DFT results

PBEsol gives Mg4N6NbTa [Cm, No. 8] (under 7.5 GPa) a lowest optical phonon frequency at Γ (imaginary shown as negative) of 137.7 1/cm, an ε∞ (isotropic average) of 6.538 and a static refractive index n(0) averaged over directions of 2.557.

PET-OMAD-S (machine-learned potential) predicts that HNaSeZn [R-3m, No. 166] has a lowest optical phonon frequency at Γ (imaginary shown as negative) of 45.69 1/cm.

r2SCAN predicts that Se4Ta [P4/mcc, No. 124] has a lowest optical phonon frequency at Γ (imaginary shown as negative) of 96.75 1/cm.

HSE06 gives BaSiN2 [I-42d] a lowest optical phonon frequency at Γ (imaginary shown as negative) of 87.63 1/cm.

BLYP gives hcp Ni a lowest optical phonon frequency at Γ (imaginary shown as negative) of 108.7 1/cm.

PET-OMAD-S (machine-learned potential) predicts that Ge8SiC [Imm2] (-1.2% biaxial strain in the (001) plane) has a lowest optical phonon frequency at Γ (imaginary shown as negative) of 56.11 1/cm.

MACE-MPA-0 (machine-learned potential) predicts that InSScSe [R3m, No. 160] has a lowest optical phonon frequency at Γ (imaginary shown as negative) of 45.50 1/cm.

SevenNet-l3i5 (machine-learned potential) gives CuCdGaS3 [Cm] a lowest optical phonon frequency at Γ (imaginary shown as negative) of 58.18 1/cm.

r2SCAN predicts that CdMg3O4 [Pmmm, No. 47] (uniaxial strain ε = +1.5% along [100]) has a lowest optical phonon frequency at Γ (imaginary shown as negative) of 114.3 1/cm, an ε∞ (isotropic average) of 3.583 and a static refractive index n(0) averaged over directions of 1.893.

PET-MAD-S 1.6 (machine-learned potential) predicts that MgS5Zn4 [I-4m2, No. 119] has a lowest optical phonon frequency at Γ (imaginary shown as negative) of 64.71 1/cm.

HSE06 gives Ca3Al2As4 [C2/c] (+2.4% biaxial strain in the (010) plane) a lowest optical phonon frequency at Γ (imaginary shown as negative) of 51.65 1/cm.

PBEsol gives CsBi2F7 [Cmmm] a lowest optical phonon frequency at Γ (imaginary shown as negative) of -31.25 1/cm, an ε∞ (isotropic average) of 2.926 and a static refractive index n(0) averaged over directions of 1.711.

LDA gives AsCu3 [Pm-3m, No. 221] (under 3 GPa) a lowest optical phonon frequency at Γ (imaginary shown as negative) of 130.1 1/cm.

PET-OMat-S (machine-learned potential) predicts that Cu2SnSb2 [R-3m] has a lowest optical phonon frequency at Γ (imaginary shown as negative) of 33.48 1/cm.

optB88-vdW gives H4PtSr2 [I4/mmm, No. 139] a lowest optical phonon frequency at Γ (imaginary shown as negative) of 85.04 1/cm.

r2SCAN gives CSiTa2 [P6_3/mmc, No. 194] a lowest optical phonon frequency at Γ (imaginary shown as negative) of 86.39 1/cm.

SevenNet-l3i5 (machine-learned potential) gives HfV2N [P4/nmm] a lowest optical phonon frequency at Γ (imaginary shown as negative) of 82.25 1/cm.

PBEsol gives Cu2GeSTe2 [Imm2, No. 44] (uniaxial strain ε = +1.5% along [001]) a lowest optical phonon frequency at Γ (imaginary shown as negative) of 51.22 1/cm.

PBEsol predicts that TiS2 [P42/mnm] has a lowest optical phonon frequency at Γ (imaginary shown as negative) of 54.32 1/cm.

PBEsol gives Ni2PdPtV2 [Pmm2, No. 25] (biaxial ε∥ = -1%, (100) plane) a lowest optical phonon frequency at Γ (imaginary shown as negative) of 81.15 1/cm.

MACE-MPA-0 (machine-learned potential) gives ErGeS [P4/nmm, No. 129] a lowest optical phonon frequency at Γ (imaginary shown as negative) of 48.18 1/cm.

PBEsol gives BaCa2P2 [P-3m1, No. 164] a lowest optical phonon frequency at Γ (imaginary shown as negative) of 83.46 1/cm, an ε∞ (isotropic average) of 7.098 and a static refractive index n(0) averaged over directions of 2.664.

PBEsol gives As2BrCa4I [R-3m, No. 166] a lowest optical phonon frequency at Γ (imaginary shown as negative) of 44.12 1/cm, an ε∞ (isotropic average) of 6.408, a static refractive index n(0) averaged over directions of 2.531 and a birefringence (ne − no) of -0.167.

PET-MAD-S 1.6 (machine-learned potential) predicts that C4Ti3V [I4/mmm, No. 139] has a lowest optical phonon frequency at Γ (imaginary shown as negative) of 205.5 1/cm.